V2AsN in P63/mmc
functional: DFT-r2SCAN
volume: 11.9 Å³ per atom

trigonal Hg3GeSe2F6 in P-3m1, #164
functional: r2SCAN+rVV10
electron density of states mass: 0.74 m_e
effective density of conduction states at 300 K: 1.6e+19 per cm³
distance to the next conduction band: 1.55 eV
hole mass: 2.6 m_e
hole density of states mass: 9.7 m_e
effective density of valence states at 300 K: 7.5e+20 per cm³

Li2Te2O5 in P21/c
functional: r2SCAN+rVV10
electrons per atom (filled shells, Te 5s): 1.3
band centre from the valence band top (filled shells, Te 5s): -8.15 eV
electrons per atom (filled shells, Te 5p): 1.9
band centre from the valence band top (filled shells, Te 5p): -4.27 eV
electrons per atom (filled shells, O 2p): 5.1
band centre from the valence band top (filled shells, O 2p): -2.64 eV

tetragonal GdFe2B2 in I4/mmm, #139
functional: DFT-r2SCAN
interband ε2 (3 eV): 14
interband ε2 (5 eV): 8.8